With SevenNet-l3i5 (machine-learned potential), we obtain for barium scandium sulfide (Ba<sub>2</sub>ScS<sub>4</sub>) in I4/mmm, No. 139 a formation enthalpy of -1.84 eV/atom. Calculations on Sn2Cd2Se3Te in C2/m with PET-OMat-S+D3(BJ) (machine-learned potential) yield a formation enthalpy of -0.43 eV/atom. Calculations on YNi4GaAl2 in R-3m with DFT (r2SCAN) yield a formation enthalpy of -0.52 eV/atom. With PET-OMat-S (machine-learned potential), we obtain for barium silver nitride (BaAgN) in C2/c, No. 15 a formation enthalpy of -0.19 eV/atom. Calculations on Au<sub>3</sub>In<sub>4</sub>Sn intermetallic in P4mm, No. 99 with DFT-PBEsol yield a formation enthalpy of -0.10 eV/atom. Calculations on InAlBSb<sub>3</sub> in Cc, No. 9 with PET-OMat-S (machine-learned potential) yield a formation enthalpy of 0.16 eV/atom. Calculations on cadmium magnesium zinc telluride (CdMg<sub>2</sub>ZnTe<sub>4</sub>) in Pmm2, No. 25 with AM05 yield a formation enthalpy of -0.60 eV/atom. With PET-OMat-S (machine-learned potential), we obtain for Ru<sub>5</sub>RhCo<sub>10</sub> intermetallic in C222, No. 21 a formation enthalpy of 0.15 eV/atom. With hybrid DFT (HSE06), we obtain for Mg<sub>3</sub>LuSc<sub>2</sub>N<sub>3</sub>O<sub>3</sub> in C2/m, No. 12 a formation enthalpy of -2.31 eV/atom. With r²SCAN+rVV10, we obtain for Ge3Ga2Se3Te3 in R3m a formation enthalpy of -0.24 eV/atom. With PET-OMat-S (machine-learned potential), we obtain for cadmium mercury zinc telluride (Cd<sub>2</sub>HgZn<sub>2</sub>Te<sub>5</sub>) in R3m, No. 160 (R3m ordering, 30% unlike pairs) a formation enthalpy of -0.39 eV/atom. With DFT (r2SCAN), we obtain for magnesium niobium oxide (MgNbO<sub>3</sub>) in Cmcm, No. 63 a formation enthalpy of -2.78 eV/atom. With DFT (LDA), we obtain for WTi2Si3 in Amm2 (remark: doubtful: it includes the strain energy of another functional's geometry) a formation enthalpy of -0.43 eV/atom. With DFT-PBEsol, we obtain for calcium tungsten oxide (CaWO<sub>3</sub>) in P2<sub>1</sub>/c, No. 14 a formation enthalpy of -2.24 eV/atom. Calculations on Zr<sub>5</sub>BSn<sub>3</sub> in P6<sub>3</sub>/mcm, No. 193 with rMS-RPBEl (remark: doubtful: it includes the strain energy of another functional's geometry) yield a formation enthalpy of -0.76 eV/atom. With RPA@r²SCAN, we obtain for Li3NbO4 in I-42m (remark: doubtful: it includes the strain energy of another functional's geometry) a formation enthalpy of -2.54 eV/atom. Calculations on Sn2SiSe3S in Cm (Cm order with 33% unlike pairs) with DFT-PBEsol yield a formation enthalpy of -0.40 eV/atom. Calculations on TiFe<sub>2</sub>Cd intermetallic in P4/mmm, No. 123 with hybrid DFT (HSE06) (remark: doubtful: it includes the strain energy of another functional's geometry) yield a formation enthalpy of 0.03 eV/atom. With hybrid DFT (HSE06), we obtain for AgH<sub>2</sub>OCl in Pmma, No. 51 (remark: doubtful: it relaxed to a cell whose proportions differ from the given one's by over 8%) a formation enthalpy of -0.82 eV/atom. With rev-vdW-DF2, we obtain for In4S2Se3Te in Pm a formation enthalpy of -0.47 eV/atom. Calculations on CdSiO<sub>3</sub> in R-3c, No. 167 with DFT-PBEsol yield a formation enthalpy of -2.00 eV/atom. When CdSiO3 (phase not stated) is measured, the formation enthalpy is -1189 kJ/mol (298 K). Calculations on Au<sub>2</sub>CdSiSeTe<sub>3</sub> in P1, No. 1 with PET-MAD-S 1.6 (machine-learned potential) yield a formation enthalpy of -0.15 eV/atom. Calculations on niobium molybdenum oxide (NbMo<sub>2</sub>O<sub>8</sub>) in C2/m, No. 12 with hybrid DFT (HSE06) (remark: doubtful: it includes the strain energy of another functional's geometry) yield a formation enthalpy of -2.18 eV/atom. Calculations on NbRh intermetallic in Pmma, No. 51 with PET-OMat-S (machine-learned potential) yield a formation enthalpy of -0.38 eV/atom. Calculations on Ti7Mn2 in C2/m with TM (remark: doubtful: it includes the strain energy of another functional's geometry) yield a formation enthalpy of -0.13 eV/atom. With DFT-PBEsol, we obtain for La3RuIn in Fmmm a formation enthalpy of -0.34 eV/atom. Calculations on Ga<sub>4</sub>N<sub>2</sub>PSb in R3m, No. 160 with r²SCAN+rVV10 yield a formation enthalpy of -0.20 eV/atom. Calculations on In<sub>3</sub>Ga<sub>2</sub>AsSb<sub>4</sub> in Imm2, No. 44 with DFT (LDA) (remark: doubtful: it includes the strain energy of another functional's geometry) yield a formation enthalpy of -0.10 eV/atom. Calculations on Cd3SSeTe in Imm2 with DFT (r2SCAN) yield a formation enthalpy of -0.57 eV/atom. Calculations on InAl<sub>5</sub>PSb<sub>5</sub> in P3m1, No. 156 with TPSS (remark: doubtful: it includes the strain energy of another functional's geometry) yield a formation enthalpy of -0.14 eV/atom. With MACE-MPA-0 (machine-learned potential), we obtain for Cu2TlIn5P4S4 in I-42m a formation enthalpy of -0.28 eV/atom. Calculations on H4NI in P4/nmm with SCAN+rVV10 yield a formation enthalpy of -0.57 eV/atom. In experiments on H4NI (Fm-3m), the formation enthalpy is -201.4 kJ/mol (298 K).